Computed values

[r2SCAN] Ge₂NiTi (P4/nmm, No. 129): calculated bandgap = 0.00 eV